Calculated properties

r2SCAN+rVV10 predicts that TiSeF8 (P-1) has a calculated band gap of 5.1 eV.
HSE predicts that K7Na7Ta2Nb12O28 (P-3) has a calculated energy gap including spin-orbit interaction of 2.17 eV.
r²SCAN predicts that MgHfZn2 (P3) (remark: the magnetic order is undecided) has a magnetic moment of 0.0 Bohr magnetons per atom.
r²SCAN gives CaHfSe3 (Pnma) a ΔH_f of -1.8 eV/atom.
GGA-PBEsol predicts that VAl3C3 (R3m) has a cell volume per atom of 11 Å³/atom.
r²SCAN predicts that V2CuS4 (P-3m1) (without spin polarization) has a ΔH_f of -0.8 eV/atom.
r²SCAN predicts that ScLaSr2O5 (C2) has a ΔH_f of -3.4 eV/atom.
r²SCAN gives ZrMo2O6 (P42/mnm) a calculated band gap of 0.0 eV.